Calculated properties

Formula & Space group & System & Functional & Remark & Result & measured \\
\hline
Mn$_3$SnGe$_2$ & P6/mmm & Al dopant on a Sn site (Al$_{Sn}$), site fraction 1/6 & PBEsol+DMFT & - & largest long-lived d-shell local moment in the paramagnetic state 2.190 Bohr magnetons; maximum short-time (τ = 0) d-shell moment 2.755 Bohr magnetons & - \\
HfZr2TaS8 & C2/m & Se substituting for S (site 3 of 4), 1 in 16 & SG4 & doubtful: it includes the strain energy of another functional's geometry & substitutional energy 0.34 eV & - \\
Ti$_3$Rh$_2$NiGaAl$_2$ & Amm2 & - & optB88-vdW & - & N(E) within ~0.4 eV of E$_F$ 0.595 states/eV per atom & - \\
Pt$_4$Cu$_3$ & I4/mmm & (100) face, 6.8 Å thin film & r2SCAN+SOC & - & WF 4.82 eV & - \\
PdTl$_2$Br$_6$ & Fm$\bar{3}$m & - & PBEsol & - & ΔE$_f$ -0.67 eV atom⁻¹ & - \\
BaSeS & Cmcm & neutral vacant Se site (Va$_{Se}$), calculated in a cell of 30 atoms & rev-vdW-DF2 & - & computed maximum bandgap in the neighbourhood of the Fermi energy 1.156 eV; computed HOMO-LUMO energy gap ΔE$_{HL}$ 1.156 eV & - \\
HfTa$_2$N & P4/nmm & - & r2SCAN & - & N(E) within ~0.4 eV of E$_F$ 0.635 states/eV per atom & - \\
dihafnium silicide (Hf$_2$Si) & I4/mcm & Zn dopant on a Si site (Zn$_{Si}$), site fraction 1/8 & r2SCAN & - & substitutional energy 1.99 eV & - \\
HfTa$_2$Ge$_2$ & P4/mbm & (100) face, 13.9 Å thin film & optB88-vdW & - & N(E) within ~0.2 eV of E$_F$ 0.580 states/eV per atom & - \\
Mg$_2$RhAl$_3$ & R$\bar{3}$m & - & optB86b-vdW & - & N(E) within ~0.4 eV of E$_F$ 0.358 states/eV per atom & - \\
BeZnSeTe & R3m & Bi dopant on a Se site (Bi$_{Se}$), site fraction 1/7 & mTASK & - & M$_{tot}$ per cell 1 Bohr magnetons; largest on-site spin moment 0.312 Bohr magnetons & - \\
Cs$_2$Na$_2$Tl$_2$BiSb & Pm & - & HSE06 & - & computed band gap E$_g$ 0.65 eV & - \\
AuIn$_2$Sn$_2$Sb & R$\bar{3}$m & - & r2SCAN+SOC & - & V/N 25.7 Å³ per atom & - \\
InGa$_3$AsBiSb$_2$ & Fmm2 & - & PBEsol & - & N(E) within ~0.4 eV of E$_F$ 0.087 states/eV per atom; energy relative to the composition-weighted average of InGa$_3$AsSb$_3$ and InGa$_3$AsBi$_3$ in their Pmm2 forms 3.148 meV atom⁻¹ & - \\
Ba4As2Se & Fd-3m & - & PBEsol & - & computed band gap E$_g$ 0.96 eV & - \\
TlCdInBr6 & - & (11-20) film, about 10 Å thick, with Cl for the outermost Br & HSE06 & - & computed E$_g$ (direct) 4.035 eV & - \\
Cu$_2$I$_3$ & Cc & - & r2SCAN & - & N(E) within ~0.2 eV of E$_F$ 0.858 states/eV per atom & - \\
SnTe5 & P2/m & (100) surface, 5.5 Å film & HSE06 & - & computed E$_g$ (direct) 0.881 eV & - \\
BaAuBiSe3 & P21/m & - & PET-OMAD-S (machine-learned potential) & - & ΔE$_f$ -0.82 eV atom⁻¹ & - \\
RbMnVBr$_6$ & P312 & - & PBEsol & - & single-crystal elastic constant C13 10.55 GPa; single-crystal elastic constant C33 16.85 GPa; single-crystal elastic constant C44 5.80 GPa; largest on-site spin moment 4.375 Bohr magnetons; Poisson's ratio (Hill) 0.311; longitudinal sound velocity v$_l$ (polycrystalline) 2.586 km s⁻¹ & - \\
HfZrMoRh & F$\bar{4}$3m & Ag dopant on a Rh site (Ag$_{Rh}$), site fraction 1/8 & HSE06 & - & N(E) within ~0.4 eV of E$_F$ 0.493 states/eV per atom & - \\
GaAl$_2$B$_2$As$_5$ & R3m & (11$\bar{2}$0) face, 3.8 Å thin film & PBEsol & - & surface energy 0.49 J m-2 & - \\
rutile tin(IV) oxide & P4$_2$/mnm & - & SCAN & doubtful: it includes the strain energy of another functional's geometry & ΔE$_f$ -1.93 eV atom⁻¹ & formation enthalpy -580.7 kJ/mol, or -2.006 eV/atom (tetragonal, 298 K) \\
Ba2PtPdGa6 & R-3m & Hg substituting for Ga, 1 in 18 & PBEsol & - & N(E) within ~0.4 eV of E$_F$ 0.324 states/eV per atom & - \\